Calculated properties

Compound  System  Theory  Remark  Energy barrier of the reverse surface reaction, from adsorbed products [eV]
Si(001)-2x1:Cl  reaction Ge2H6(g) + Cl* → GeH3* + GeH3Cl(g) (exchange with a surface group; the two bonds swap partners) at a surface Si atom, cell cross-section 2.36 nm² parallel to the surface  RPBE//r2SCAN+rVV10  not checked against measurements; other bonds change too; the product isn't quite the equation's  0.60
silanol-terminated SiO2(101) in the α-cristobalite structure, αOH = 4.9 OH/nm² (single silanols only)  reaction O-Mg(C5H5)* + NH3 → O-Mg(NH2)* + CpH (co-reactant's ligand exchange; following O-H* + MgCp2 → O-Mg(C5H5)* + CpH; the grafted Mg is bonded to one O and one OH of the surface), cell cross-section 1.63 nm² parallel to the surface  HSE06-D3(BJ)//r2SCAN+rVV10  r2SCAN+rVV10 missed its lab check on barriers; other bonds change too  1.48